Relaxed structures from a DFT study of the reaction N-Ta(NH2)(NMe2)3* + NH3 → N-Ta(NH2)2(NMe2)2* + HNMe2 (co-reactant's ligand exchange; following N-H* + Ta(NMe2)5 → N-Ta(NMe2)4* + HNMe2 and then N-Ta(NMe2)4* + NH3 → N-Ta(NH2)(NMe2)3* + HNMe2; the grafted Ta is bonded to one NH of the surface) on β-Si3N4(0001) with 6.0 NH2 and 6.0 NH per nm²

They can include metastable forms, forms that only their symmetry keeps from distorting, and reference structures, such as a clean host or a free molecule. Many lattices were held, and may come from another functional. Learned potentials proposed many of the starting structures, and made any amorphous part.

A slab (4 C, 60 H, 73 N, 45 Si and 1 Ta atoms), relaxed in r2SCAN+rVV10 with the first 60 atoms held:
183
Lattice="13.1581 0 0 -6.5791 11.3953 0 0 0 27.5" pbc="T T F"
H 10.907 0.976 6
H 6.859 1.361 6
H 1.971 1.461 6
H 4.328 4.775 6
H 0.28 5.159 6
H 8.55 5.26 6
H -2.251 8.573 6
H 6.859 8.958 6
H 1.971 9.058 6
H 4.546 1.866 6.36
H -0.657 2.727 6.36
H 9.268 3.005 6.359
H -2.033 5.664 6.36
H 5.922 6.525 6.36
H 2.69 6.803 6.359
H 4.546 9.463 6.36
H -0.657 10.323 6.36
H -3.89 10.602 6.359
N 8.772 0 7.197
Si 10.487 0.212 7.197
Si 7.731 1.378 7.197
Si 1.52 2.207 7.197
N -0.203 2.392 7.197
N 4.609 2.426 7.197
N 8.752 2.779 7.197
N 2.193 3.798 7.197
Si 3.908 4.011 7.197
Si 1.152 5.177 7.197
Si 8.099 6.006 7.197
N -1.97 6.225 7.197
N 6.376 6.19 7.197
N 2.173 6.577 7.197
N -4.386 7.597 7.197
Si -2.672 7.809 7.197
Si 7.731 8.975 7.197
Si 1.52 9.804 7.197
N -0.203 9.989 7.197
N 4.609 10.023 7.197
N -4.406 10.375 7.197
N 4.386 0 8.649
N 10.985 1.02 8.649
N 1.97 1.372 8.649
N 6.782 1.406 8.649
Si 5.059 1.591 8.649
Si -1.152 2.42 8.649
Si 9.251 3.586 8.649
N -2.193 3.798 8.649
N 4.406 4.818 8.649
N 0.203 5.205 8.649
N 8.549 5.171 8.649
Si -1.52 5.39 8.649
Si 5.427 6.218 8.649
Si 2.672 7.384 8.649
N 4.386 7.597 8.649
N -2.173 8.617 8.649
N 1.97 8.969 8.649
N 6.782 9.003 8.649
Si 5.059 9.188 8.649
Si -1.152 10.017 8.649
Si -3.908 11.183 8.649
Si 10.492 0.2 10.101
Si 7.739 1.389 10.101
Si 1.505 2.207 10.103
N -0.219 2.391 10.095
N 4.616 2.413 10.094
N 8.76 2.791 10.093
N 2.192 3.798 10.133
Si 3.913 3.998 10.1
Si 1.159 5.189 10.102
Si 8.086 6.007 10.102
N -1.963 6.211 10.094
N 6.361 6.191 10.094
N 2.181 6.591 10.093
N -4.386 7.598 10.132
Si -2.665 7.797 10.101
Si 7.738 8.988 10.101
Si 1.505 9.802 10.107
N -0.219 9.987 10.093
N 4.616 10.009 10.095
N -4.399 10.389 10.095
N 2.193 11.393 10.13
N 4.387 0 11.644
N 10.992 1 11.554
N 1.949 1.374 11.557
N 6.796 1.424 11.553
Si 5.078 1.587 11.555
Si -1.164 2.406 11.557
Si 9.244 3.6 11.556
N 10.964 3.795 11.644
N 4.412 4.801 11.554
N 0.214 5.22 11.556
N 8.529 5.173 11.555
Si -1.507 5.381 11.553
Si 5.417 6.207 11.554
Si 2.667 7.403 11.551
N 4.387 7.597 11.648
N -2.165 8.596 11.557
N 1.943 8.97 11.567
N 6.794 9.021 11.555
Si 5.073 9.185 11.557
Si -1.162 10.004 11.555
Si -3.91 11.199 11.555
N -0.159 2.423 12.94
N 4.562 2.45 12.936
N 8.75 2.729 12.939
N -2.022 6.242 12.934
N 6.42 6.221 12.938
N 2.197 6.503 12.93
N -0.163 10.032 12.939
N 4.552 10.048 12.941
N -4.395 10.318 12.938
Si 10.469 0.231 13.016
Si 7.721 1.368 13.021
Si 1.534 2.206 13.02
Si 3.896 4.019 13.01
Si 1.142 5.155 13.018
Si 8.115 6.004 13.018
Si -2.682 7.816 13.016
Si 7.73 8.957 13.012
Si 1.533 9.813 13.044
N 8.768 0.005 13.171
N 2.193 3.795 13.18
N 8.772 7.594 13.177
H 4.151 1.817 13.622
H 9.507 2.676 13.623
H -0.5 3.096 13.628
H -2.442 5.609 13.617
H 2.987 6.397 13.569
H 6.089 6.91 13.615
H 4.147 9.416 13.631
H -3.635 10.269 13.617
H -0.503 10.754 13.576
H 1.818 7.94 14.215
N 10.896 1.135 14.423
N 6.719 1.291 14.419
N 2.096 1.373 14.428
N 4.34 4.927 14.423
N 0.146 5.109 14.429
N 8.675 5.174 14.426
N -2.227 8.7 14.431
N 6.72 8.894 14.414
H 1.789 0.417 14.548
H 5.328 5.127 14.525
H -0.528 5.86 14.516
N 1.986 8.927 14.452
H 6.062 9.655 14.521
H 11.876 1.339 14.566
H 6.067 2.04 14.599
H 8.376 4.217 14.557
H -1.231 8.828 14.564
H 10.468 0.743 15.254
H 7.147 0.926 15.261
H 2.001 1.903 15.285
H 3.963 4.531 15.277
H 0.683 5.019 15.284
H 8.612 5.707 15.283
H -2.651 8.346 15.28
H 7.223 8.721 15.275
H -0.294 10.274 15.556
H 3.302 6.823 15.653
N 2.864 7.283 16.445
N 0.262 10.082 16.379
Ta 2.042 9.13 16.468
H 5.039 9.177 16.527
H 5.444 10.911 16.515
C 4.849 10.133 17.017
N 3.432 10.448 16.978
H 2.793 6.625 17.212
H -0.295 10.259 17.206
H 10.299 1.123 17.334
H 8.648 0.526 17.609
C 9.705 0.275 17.708
H -0.506 7.932 17.768
H 5.207 10.064 18.057
N 1.409 8.576 18.324
H 0.454 6.708 18.622
C 0.223 7.787 18.569
H 9.937 0.162 18.779
H 3.256 9.01 19.233
C 2.373 8.385 19.388
H 2.717 7.335 19.453
H -0.25 8.058 19.525
H 1.936 8.638 20.366

A slab (4 C, 60 H, 73 N, 45 Si and 1 Ta atoms), relaxed in r2SCAN+rVV10 with the first 60 atoms held:
183
Lattice="13.1581 0 0 -6.5791 11.3953 0 0 0 27.5" pbc="T T F"
H 10.907 0.976 6
H 6.859 1.361 6
H 1.971 1.461 6
H 4.328 4.775 6
H 0.28 5.159 6
H 8.55 5.26 6
H -2.251 8.573 6
H 6.859 8.958 6
H 1.971 9.058 6
H 4.546 1.866 6.36
H -0.657 2.727 6.36
H 9.268 3.005 6.359
H -2.033 5.664 6.36
H 5.922 6.525 6.36
H 2.69 6.803 6.359
H 4.546 9.463 6.36
H -0.657 10.323 6.36
H -3.89 10.602 6.359
N 8.772 0 7.197
Si 10.487 0.212 7.197
Si 7.731 1.378 7.197
Si 1.52 2.207 7.197
N -0.203 2.392 7.197
N 4.609 2.426 7.197
N 8.752 2.779 7.197
N 2.193 3.798 7.197
Si 3.908 4.011 7.197
Si 1.152 5.177 7.197
Si 8.099 6.006 7.197
N -1.97 6.225 7.197
N 6.376 6.19 7.197
N 2.173 6.577 7.197
N -4.386 7.597 7.197
Si -2.672 7.809 7.197
Si 7.731 8.975 7.197
Si 1.52 9.804 7.197
N -0.203 9.989 7.197
N 4.609 10.023 7.197
N -4.406 10.375 7.197
N 4.386 0 8.649
N 10.985 1.02 8.649
N 1.97 1.372 8.649
N 6.782 1.406 8.649
Si 5.059 1.591 8.649
Si -1.152 2.42 8.649
Si 9.251 3.586 8.649
N -2.193 3.798 8.649
N 4.406 4.818 8.649
N 0.203 5.205 8.649
N 8.549 5.171 8.649
Si -1.52 5.39 8.649
Si 5.427 6.218 8.649
Si 2.672 7.384 8.649
N 4.386 7.597 8.649
N -2.173 8.617 8.649
N 1.97 8.969 8.649
N 6.782 9.003 8.649
Si 5.059 9.188 8.649
Si -1.152 10.017 8.649
Si -3.908 11.183 8.649
Si 10.493 0.2 10.103
Si 7.738 1.389 10.103
Si 1.505 2.208 10.101
N -0.219 2.392 10.093
N 4.616 2.412 10.093
N 8.761 2.79 10.094
N 2.192 3.799 10.132
Si 3.914 3.997 10.1
Si 1.159 5.19 10.101
Si 8.086 6.006 10.101
N -1.963 6.212 10.094
N 6.361 6.19 10.093
N 2.182 6.592 10.095
N -4.387 7.598 10.132
Si -2.665 7.798 10.1
Si 7.737 8.988 10.101
Si 1.506 9.802 10.109
N -0.218 9.989 10.093
N 4.616 10.009 10.096
N -4.401 10.39 10.094
N 2.194 11.394 10.137
N 4.383 0 11.643
N 10.994 1.001 11.557
N 1.949 1.376 11.555
N 6.795 1.422 11.555
Si 5.076 1.585 11.554
Si -1.162 2.41 11.555
Si 9.246 3.597 11.556
N -2.193 3.798 11.648
N 4.413 4.799 11.552
N 0.214 5.22 11.554
N 8.536 5.172 11.553
Si -1.506 5.386 11.555
Si 5.418 6.202 11.554
Si 2.666 7.404 11.556
N -2.168 8.602 11.551
N 1.948 8.973 11.57
N 6.792 9.018 11.555
Si 5.072 9.182 11.556
Si -1.163 10.008 11.553
Si -3.913 11.199 11.554
N 4.387 7.593 11.656
N -0.152 2.435 12.933
N 4.554 2.451 12.93
N 8.753 2.72 12.937
N 6.43 6.214 12.932
N -2.012 6.255 12.938
N 2.186 6.511 12.936
N -0.162 10.026 12.933
N 4.548 10.043 12.937
N -4.406 10.323 12.937
Si 10.477 0.231 13.022
Si 7.713 1.364 13.026
Si 1.54 2.21 13.017
Si 3.898 4.022 13.013
Si 1.143 5.157 13.014
Si 8.125 6.004 13.015
Si -2.68 7.827 13.012
Si 7.726 8.959 13.012
Si 1.529 9.799 13.054
N 8.769 0.001 13.197
N 2.195 3.8 13.182
N -4.384 7.596 13.178
H 4.139 1.817 13.615
H 9.503 2.679 13.628
H -0.49 3.118 13.613
H -2.424 5.622 13.625
H 2.962 6.421 13.596
H 6.104 6.906 13.607
H 4.148 9.415 13.632
H -3.642 10.271 13.613
H -0.514 10.695 13.619
H 1.725 7.944 14.268
N 10.957 1.126 14.418
N 6.698 1.31 14.413
N 2.098 1.375 14.422
N 4.349 4.936 14.405
N 0.148 5.099 14.427
N 8.685 5.175 14.423
N -2.245 8.739 14.413
N 6.721 8.876 14.417
H 1.788 0.421 14.549
H 11.941 1.363 14.46
H 6.017 2.043 14.544
N 1.942 8.929 14.48
H 8.373 4.224 14.565
H 5.33 5.125 14.553
H -0.501 5.865 14.56
H -1.262 8.928 14.562
H 6.048 9.617 14.566
H 4.393 7.626 15.153
H 10.644 0.707 15.286
H 7.075 0.961 15.284
H 2.032 1.906 15.28
H 3.871 4.707 15.265
H 0.671 4.914 15.274
H 8.643 5.714 15.277
H -2.701 8.441 15.265
H 7.214 8.651 15.272
H 2.148 11.355 15.346
N 4.04 7.864 16.072
N 2.223 10.944 16.272
Ta 2.419 8.952 16.469
H 4.736 7.641 16.772
H -1.14 7.708 16.895
H -0.527 9.376 16.881
H 9.102 0.226 16.96
N 0.927 7.904 17.243
H 0.418 5.859 17.398
C -0.427 8.401 17.366
H 5.027 10.1 17.417
H 2.124 6.25 17.722
C 1.097 6.6 17.849
N 3.249 9.388 18.284
H -0.718 8.512 18.423
C 4.496 10.117 18.372
H 4.334 11.175 18.647
H 0.875 6.628 18.928
H 5.158 9.69 19.143
H 1.638 8.844 19.517
C 2.578 9.395 19.568
H 2.351 10.422 19.903
H 3.207 8.94 20.349

A slab (4 C, 60 H, 73 N, 45 Si and 1 Ta atoms), relaxed in r2SCAN+rVV10 with the first 60 atoms held:
183
Lattice="13.1581 0 0 -6.5791 11.3953 0 0 0 27.5" pbc="T T F"
H 10.907 0.976 6
H 6.859 1.361 6
H 1.971 1.461 6
H 4.328 4.775 6
H 0.28 5.159 6
H 8.55 5.26 6
H -2.251 8.573 6
H 6.859 8.958 6
H 1.971 9.058 6
H 4.546 1.866 6.36
H -0.657 2.727 6.36
H 9.268 3.005 6.359
H -2.033 5.664 6.36
H 5.922 6.525 6.36
H 2.69 6.803 6.359
H 4.546 9.463 6.36
H -0.657 10.323 6.36
H -3.89 10.602 6.359
N 8.772 0 7.197
Si 10.487 0.212 7.197
Si 7.731 1.378 7.197
Si 1.52 2.207 7.197
N -0.203 2.392 7.197
N 4.609 2.426 7.197
N 8.752 2.779 7.197
N 2.193 3.798 7.197
Si 3.908 4.011 7.197
Si 1.152 5.177 7.197
Si 8.099 6.006 7.197
N -1.97 6.225 7.197
N 6.376 6.19 7.197
N 2.173 6.577 7.197
N -4.386 7.597 7.197
Si -2.672 7.809 7.197
Si 7.731 8.975 7.197
Si 1.52 9.804 7.197
N -0.203 9.989 7.197
N 4.609 10.023 7.197
N -4.406 10.375 7.197
N 4.386 0 8.649
N 10.985 1.02 8.649
N 1.97 1.372 8.649
N 6.782 1.406 8.649
Si 5.059 1.591 8.649
Si -1.152 2.42 8.649
Si 9.251 3.586 8.649
N -2.193 3.798 8.649
N 4.406 4.818 8.649
N 0.203 5.205 8.649
N 8.549 5.171 8.649
Si -1.52 5.39 8.649
Si 5.427 6.218 8.649
Si 2.672 7.384 8.649
N 4.386 7.597 8.649
N -2.173 8.617 8.649
N 1.97 8.969 8.649
N 6.782 9.003 8.649
Si 5.059 9.188 8.649
Si -1.152 10.017 8.649
Si -3.908 11.183 8.649
Si 10.493 0.2 10.103
Si 7.74 1.388 10.101
Si 1.505 2.208 10.101
N -0.22 2.393 10.094
N 4.616 2.413 10.093
N 8.762 2.79 10.094
N 2.191 3.8 10.132
Si 3.913 3.997 10.099
Si 1.157 5.191 10.102
Si 8.086 6.006 10.102
N -1.964 6.211 10.095
N 6.361 6.19 10.093
N 2.181 6.591 10.094
N -4.386 7.597 10.133
Si -2.664 7.798 10.101
Si 7.737 8.987 10.1
Si 1.506 9.8 10.112
N -0.218 9.988 10.094
N 4.615 10.009 10.095
N -4.4 10.388 10.092
N 2.194 11.392 10.137
N 4.386 0 11.641
N 10.994 1 11.558
N 1.952 1.375 11.552
N 6.796 1.422 11.552
Si 5.078 1.584 11.552
Si -1.163 2.41 11.556
Si 9.244 3.598 11.558
N -2.195 3.8 11.65
N 4.415 4.798 11.551
N 0.214 5.227 11.558
N 8.528 5.172 11.556
Si -1.508 5.388 11.558
Si 5.416 6.205 11.552
Si 2.667 7.399 11.556
N 4.385 7.593 11.644
N -2.165 8.601 11.553
N 1.941 8.966 11.574
N 6.789 9.017 11.551
Si 5.07 9.181 11.554
Si -1.16 10.007 11.556
Si -3.91 11.199 11.551
N -0.15 2.434 12.931
N 4.56 2.446 12.931
N 8.753 2.721 12.94
N 6.415 6.218 12.938
N -2.027 6.254 12.943
N 2.204 6.5 12.941
N -0.164 10.033 12.943
N 4.544 10.037 12.937
N -4.405 10.322 12.929
Si 10.478 0.226 13.022
Si 7.717 1.363 13.022
Si 1.541 2.207 13.014
Si 3.902 4.017 13.008
Si 1.148 5.15 13.015
Si 8.109 6.006 13.016
Si -2.692 7.831 13.012
Si 7.723 8.962 13.007
Si 1.529 9.794 13.06
N 8.769 0 13.192
N 2.201 3.794 13.175
N 8.765 7.595 13.173
H 4.138 1.814 13.612
H 9.509 2.67 13.625
H -0.475 3.125 13.611
H -2.483 5.62 13.604
H 2.997 6.386 13.579
H 6.079 6.903 13.617
H 4.136 9.408 13.628
H -3.643 10.261 13.607
H -0.492 10.745 13.598
H 1.948 7.932 14.223
N 10.958 1.122 14.417
N 6.699 1.296 14.408
N 2.099 1.37 14.42
N 4.34 4.921 14.418
N 0.132 5.071 14.408
N 8.673 5.176 14.424
N -2.279 8.762 14.403
N 6.723 8.904 14.415
H 1.791 0.413 14.533
H 11.937 1.378 14.452
H -0.598 5.77 14.459
N 1.993 8.931 14.474
H -1.329 9.086 14.518
H 6.055 9.657 14.527
H 6.022 2.03 14.555
H 8.376 4.218 14.553
H 5.324 5.116 14.552
H 10.652 0.723 15.297
H 7.091 0.935 15.268
H 1.995 1.895 15.279
H 3.911 4.571 15.265
H 0.634 5.022 15.287
H 8.604 5.708 15.282
H -2.683 8.458 15.278
H 7.235 8.738 15.272
H 2.263 11.349 15.329
H -0.252 7.679 15.489
N 2.221 10.953 16.264
H 5.379 7.67 16.433
N 0.186 7.921 16.368
Ta 1.874 8.986 16.522
H 4.834 9.337 16.684
H 8.669 0.269 16.972
H 3.898 5.824 17.103
H -0.447 7.758 17.139
N 3.393 7.868 17.101
C 4.769 8.319 17.077
H 2.23 6.194 17.605
C 3.266 6.535 17.655
H -0.504 10.393 17.677
H 5.204 8.311 18.089
N 1.26 9.501 18.39
C 0.084 10.318 18.596
H 3.589 6.512 18.708
H 0.349 11.342 18.913
H -0.563 9.901 19.385
H 2.91 8.77 19.464
C 2.029 9.396 19.613
H 2.369 10.384 19.966
H 1.426 8.96 20.426

A slab (4 C, 60 H, 73 N, 45 Si and 1 Ta atoms), relaxed in r2SCAN+rVV10 with the first 60 atoms held:
183
Lattice="13.1581 0 0 -6.5791 11.3953 0 0 0 27.5" pbc="T T F"
H 10.907 0.976 6
H 6.859 1.361 6
H 1.971 1.461 6
H 4.328 4.775 6
H 0.28 5.159 6
H 8.55 5.26 6
H -2.251 8.573 6
H 6.859 8.958 6
H 1.971 9.058 6
H 4.546 1.866 6.36
H -0.657 2.727 6.36
H 9.268 3.005 6.359
H -2.033 5.664 6.36
H 5.922 6.525 6.36
H 2.69 6.803 6.359
H 4.546 9.463 6.36
H -0.657 10.323 6.36
H -3.89 10.602 6.359
N 8.772 0 7.197
Si 10.487 0.212 7.197
Si 7.731 1.378 7.197
Si 1.52 2.207 7.197
N -0.203 2.392 7.197
N 4.609 2.426 7.197
N 8.752 2.779 7.197
N 2.193 3.798 7.197
Si 3.908 4.011 7.197
Si 1.152 5.177 7.197
Si 8.099 6.006 7.197
N -1.97 6.225 7.197
N 6.376 6.19 7.197
N 2.173 6.577 7.197
N -4.386 7.597 7.197
Si -2.672 7.809 7.197
Si 7.731 8.975 7.197
Si 1.52 9.804 7.197
N -0.203 9.989 7.197
N 4.609 10.023 7.197
N -4.406 10.375 7.197
N 4.386 0 8.649
N 10.985 1.02 8.649
N 1.97 1.372 8.649
N 6.782 1.406 8.649
Si 5.059 1.591 8.649
Si -1.152 2.42 8.649
Si 9.251 3.586 8.649
N -2.193 3.798 8.649
N 4.406 4.818 8.649
N 0.203 5.205 8.649
N 8.549 5.171 8.649
Si -1.52 5.39 8.649
Si 5.427 6.218 8.649
Si 2.672 7.384 8.649
N 4.386 7.597 8.649
N -2.173 8.617 8.649
N 1.97 8.969 8.649
N 6.782 9.003 8.649
Si 5.059 9.188 8.649
Si -1.152 10.017 8.649
Si -3.908 11.183 8.649
Si 10.491 0.2 10.103
Si 7.737 1.39 10.106
Si 1.504 2.208 10.101
N -0.22 2.388 10.095
N 4.619 2.414 10.095
N 8.761 2.791 10.09
N 2.193 3.798 10.13
Si 3.914 3.997 10.101
Si 1.161 5.189 10.099
Si 8.085 6.006 10.101
N -1.962 6.213 10.093
N 6.359 6.19 10.095
N 2.183 6.591 10.096
N 8.77 7.598 10.13
Si -2.668 7.797 10.099
Si 7.737 8.988 10.101
Si 1.506 9.804 10.106
N -0.219 9.987 10.095
N 4.615 10.008 10.096
N -4.4 10.39 10.094
N 2.192 11.393 10.129
Si 9.252 3.601 11.549
Si -1.503 5.38 11.549
Si -1.173 10.01 11.546
N 4.383 0.006 11.64
N 10.988 0.995 11.559
N 1.947 1.376 11.556
N 6.8 1.428 11.561
Si 5.085 1.59 11.557
Si -1.166 2.399 11.558
N -2.187 3.796 11.637
N 4.409 4.801 11.556
N 0.218 5.224 11.551
N 8.535 5.176 11.553
Si 5.416 6.206 11.556
Si 2.666 7.401 11.558
N -2.176 8.601 11.554
N 1.942 8.97 11.57
N 6.795 9.021 11.557
Si 5.073 9.184 11.557
Si -3.911 11.203 11.551
N 4.385 7.596 11.653
N -0.162 2.412 12.94
N 4.55 2.448 12.936
N 8.767 2.729 12.922
N -2.017 6.243 12.929
N 6.424 6.222 12.936
N -0.176 10.019 12.925
N 4.546 10.047 12.935
N -4.39 10.319 12.933
Si 10.461 0.231 13.029
Si 7.728 1.382 13.044
Si 1.531 2.207 13.017
Si 3.894 4.02 13.015
Si 1.138 5.155 13.014
Si 8.118 6 13.019
N 2.186 6.518 12.951
Si -2.681 7.813 13.01
Si 7.735 8.96 13.012
Si 1.514 9.818 13.03
N 2.189 3.797 13.179
N -4.384 7.594 13.182
N 2.178 11.392 13.172
H 4.119 1.815 13.612
H 9.497 2.709 13.634
H -0.513 3.076 13.631
H -2.427 5.609 13.617
H 2.98 6.398 13.588
H 6.086 6.901 13.619
H 4.182 9.414 13.643
H -3.643 10.295 13.625
H -0.596 10.539 13.689
H 1.791 7.919 14.251
N 10.891 1.108 14.444
N 2.099 1.375 14.425
N 4.332 4.936 14.418
N 0.132 5.079 14.412
N 8.67 5.169 14.428
N -2.197 8.667 14.447
N 6.738 8.919 14.421
N 6.858 1.496 14.509
H 6.051 2.106 14.51
H 5.317 5.134 14.543
N 1.888 8.923 14.476
H 1.769 0.428 14.558
H 11.869 1.296 14.612
H 8.351 4.218 14.571
H -0.514 5.842 14.568
H -1.191 8.69 14.579
H 6.107 9.699 14.552
H 6.694 0.653 15.055
H 10.413 0.754 15.27
H 2.018 1.912 15.279
H 3.914 4.603 15.278
H 0.636 4.854 15.258
H 8.604 5.708 15.282
H -2.631 8.263 15.271
H 7.231 8.701 15.277
H 4.417 8.618 15.612
H -1.037 10.131 16.12
Ta 1.587 9.385 16.373
N -0.125 10.503 16.372
H 8.496 0.679 16.627
H 1.811 6.425 16.656
C 4.504 8.663 16.697
N 2.382 11.192 16.815
H 5.11 7.8 17.016
H 5.07 9.576 16.959
H -0.261 11.309 16.969
H 0.194 5.861 17.144
N 0.476 7.943 17.277
N 3.198 8.629 17.319
C 0.993 6.585 17.362
H 3.157 11.331 17.45
H -1.484 7.357 17.797
C -0.695 8.056 18.122
H -1.091 9.07 18.101
H 1.368 6.354 18.373
C 3.3 8.484 18.752
H 3.852 7.57 19.02
H -0.463 7.799 19.169
H 2.306 8.436 19.205
H 3.84 9.33 19.211

A slab (4 C, 60 H, 73 N, 45 Si and 1 Ta atoms), relaxed in r2SCAN+rVV10 with the first 60 atoms held:
183
Lattice="13.1581 0 0 -6.5791 11.3953 0 0 0 27.5" pbc="T T F"
H 10.907 0.976 6
H 6.859 1.361 6
H 1.971 1.461 6
H 4.328 4.775 6
H 0.28 5.159 6
H 8.55 5.26 6
H -2.251 8.573 6
H 6.859 8.958 6
H 1.971 9.058 6
H 4.546 1.866 6.36
H -0.657 2.727 6.36
H 9.268 3.005 6.359
H -2.033 5.664 6.36
H 5.922 6.525 6.36
H 2.69 6.803 6.359
H 4.546 9.463 6.36
H -0.657 10.323 6.36
H -3.89 10.602 6.359
N 8.772 0 7.197
Si 10.487 0.212 7.197
Si 7.731 1.378 7.197
Si 1.52 2.207 7.197
N -0.203 2.392 7.197
N 4.609 2.426 7.197
N 8.752 2.779 7.197
N 2.193 3.798 7.197
Si 3.908 4.011 7.197
Si 1.152 5.177 7.197
Si 8.099 6.006 7.197
N -1.97 6.225 7.197
N 6.376 6.19 7.197
N 2.173 6.577 7.197
N -4.386 7.597 7.197
Si -2.672 7.809 7.197
Si 7.731 8.975 7.197
Si 1.52 9.804 7.197
N -0.203 9.989 7.197
N 4.609 10.023 7.197
N -4.406 10.375 7.197
N 4.386 0 8.649
N 10.985 1.02 8.649
N 1.97 1.372 8.649
N 6.782 1.406 8.649
Si 5.059 1.591 8.649
Si -1.152 2.42 8.649
Si 9.251 3.586 8.649
N -2.193 3.798 8.649
N 4.406 4.818 8.649
N 0.203 5.205 8.649
N 8.549 5.171 8.649
Si -1.52 5.39 8.649
Si 5.427 6.218 8.649
Si 2.672 7.384 8.649
N 4.386 7.597 8.649
N -2.173 8.617 8.649
N 1.97 8.969 8.649
N 6.782 9.003 8.649
Si 5.059 9.188 8.649
Si -1.152 10.017 8.649
Si -3.908 11.183 8.649
Si 10.494 0.2 10.103
Si 7.739 1.386 10.099
Si 1.505 2.209 10.101
N -0.22 2.392 10.095
N 4.617 2.414 10.094
N 8.761 2.789 10.091
N 2.192 3.8 10.13
Si 3.913 3.998 10.101
Si 1.16 5.191 10.1
Si 8.086 6.01 10.098
N -1.961 6.212 10.094
N 6.361 6.19 10.093
N 2.182 6.593 10.099
N -4.385 7.599 10.128
Si -2.664 7.798 10.102
Si 7.738 8.988 10.102
Si 1.505 9.801 10.108
N -0.219 9.989 10.093
N 4.617 10.008 10.098
N -4.402 10.39 10.094
N 2.195 11.392 10.13
N 6.796 1.419 11.549
Si 9.247 3.605 11.544
N 8.539 5.179 11.548
Si -1.17 10.013 11.549
N 4.379 0.005 11.639
N 10.99 1 11.557
N 1.95 1.377 11.555
Si 5.078 1.588 11.555
Si -1.162 2.405 11.558
N -2.192 3.798 11.65
N 4.412 4.8 11.554
N 0.218 5.225 11.555
Si -1.503 5.386 11.555
Si 5.417 6.204 11.554
Si 2.668 7.403 11.562
N -2.166 8.6 11.554
N 1.94 8.971 11.574
N 6.796 9.01 11.557
Si 5.077 9.183 11.559
Si -3.916 11.2 11.556
N 4.387 7.596 11.652
N -0.154 2.431 12.94
N 4.582 2.453 12.941
N 8.737 2.735 12.922
N -2.019 6.249 12.938
N 6.426 6.213 12.932
N -0.173 10.045 12.928
N 4.573 10.057 12.937
N -4.409 10.323 12.937
Si 10.472 0.225 13.025
Si 7.718 1.363 13.016
Si 1.542 2.208 13.019
Si 3.909 4.019 13.019
Si 1.151 5.153 13.012
Si 8.12 6.009 13.009
N 2.19 6.52 12.957
Si -2.676 7.828 13.019
Si 7.725 8.958 13.021
Si 1.513 9.821 13.038
N 8.771 0.003 13.17
N 2.204 3.797 13.175
N -4.379 7.595 13.177
H 4.182 1.821 13.636
H 9.454 2.781 13.639
H -0.456 3.161 13.591
H -2.456 5.616 13.61
H 2.986 6.403 13.592
H 6.093 6.9 13.611
H -3.658 10.288 13.627
H -0.524 10.711 13.617
H 4.296 9.445 13.701
H 1.844 7.932 14.242
N 6.766 1.28 14.439
N 2.106 1.378 14.424
N 4.34 4.937 14.411
N 0.126 5.054 14.4
N 8.667 5.167 14.423
N -2.227 8.727 14.424
N 6.744 8.848 14.434
N 10.961 1.013 14.475
H 11.838 1.517 14.485
H -0.576 5.777 14.49
H -1.245 8.936 14.55
N 1.888 8.937 14.474
H 1.772 0.435 14.571
H 8.276 4.245 14.574
H 5.312 5.163 14.567
H 6.11 2.007 14.68
H 6.053 9.548 14.665
H 10.269 1.405 15.097
H 7.236 0.87 15.236
H 2.059 1.922 15.276
H 3.843 4.741 15.268
H 0.625 4.918 15.27
H 8.606 5.722 15.268
H -2.644 8.398 15.286
H 7.238 8.541 15.261
H 4.485 10.798 15.807
H 0.114 7.261 15.932
N 4.265 9.93 16.304
Ta 2.394 9.214 16.358
H 4.323 7.324 16.688
N 3.355 7.52 16.911
H 5.015 9.675 16.932
H -0.305 10.612 16.932
C 0.167 7.27 17.022
N 1.764 11.06 17.046
H 8.847 1.72 17.127
H 6.652 0.936 17.17
H 0.617 6.312 17.348
H 10.204 0.589 17.385
H -0.861 7.289 17.417
C 0.375 11.305 17.428
H 2.993 6.815 17.54
N 0.916 8.413 17.484
C 9.145 0.755 17.575
H 0.233 11.208 18.516
H 9.005 0.867 18.664
C 0.932 8.484 18.927
H -0.087 8.569 19.333
H 1.509 9.351 19.263
H 1.386 7.583 19.376
